First-principles data

Neutral Bi on the Ir site in trigonal BiIr2O6 (P-31m, No. 162) (27-atom cell) was studied in r²SCAN (remark: not the ground state), where its average outward breathing displacement of the defect's nearest neighbours equals 0.185 Å and its maximum displacement of a host atom from its unrelaxed position equals 0.221 Å.
Within LDA, a neutral In-on-Ga antisite (site 3 of 3) in In4Ga3AlSb8 (Cm) (32-atom cell, from the pure elements) (remark: doubtful: it includes the strain energy of another functional's geometry) is found to have an energy of formation of -0.11 eV.